Simulation summary

Compound; Case; Theory; Remark; Result
gaseous B(CF3)3⁻; doublet, anion of: tris(trifluoromethyl)borane; ωB97X-D3(BJ); -; "Hirshfeld charge on the B atom -0.12 e; Hirshfeld charge on each trifluoromethyl ligand -0.29 e; Hirshfeld spin population on the B atom 0.57; Hirshfeld spin population on each trifluoromethyl ligand 0.14"
gaseous BMe(AsH3); name: (arsine)(methyl)boron; ωB97X-D3(BJ); a ground state's spin is unsure; "Hirshfeld charge on the B atom -0.02 e; Hirshfeld charge on the methyl ligand -0.03 e; Hirshfeld charge on the arsine ligand 0.05 e"
gaseous BMeF2; name: difluoro(methyl)borane; ωB97X-D3(BJ); -; "Hirshfeld charge on the B atom 0.33 e; Hirshfeld charge on the methyl ligand -0.03 e; Hirshfeld charge on each F atom -0.15 e"
gaseous BMe(NMe2)⁻; singlet, anion of: (dimethylamido)(methyl)boron; ωB97X-D3(BJ); "more diffuse functions might bind the anion more; the ion is at best metastable"; "Hirshfeld charge on the B atom -0.41 e; Hirshfeld charge on the methyl ligand -0.28 e; Hirshfeld charge on the dimethylamido ligand -0.31 e"
gaseous BClBr2⁺; doublet, cation of: dibromochloroborane; ωB97X-D3(BJ); -; "Hirshfeld charge on the B atom 0.19 e; Hirshfeld charge on the Cl atom 0.13 e; Hirshfeld charge on each Br atom 0.34 e; Hirshfeld spin population on the B atom 0.02; Hirshfeld spin population on the Cl atom 0.00; Hirshfeld spin population on each Br atom 0.49"
gaseous BMe2(AsH3)⁻; singlet, rearranged, anion of: (arsine)dimethylboron; ωB97X-D3(BJ); -; Hirshfeld charge on the B atom -0.09 e
gaseous BEt3; name: triethylborane; ωB97X-D3(BJ); -; "Hirshfeld charge on the B atom 0.19 e; Hirshfeld charge on each ethyl ligand -0.06 e"
gaseous BMe(NEtMe)⁺; singlet, cation of: (ethylmethylamido)(methyl)boron; ωB97X-D3(BJ); -; "Hirshfeld charge on the B atom 0.41 e; Hirshfeld charge on the methyl ligand 0.17 e; Hirshfeld charge on the ethylmethylamido ligand 0.41 e"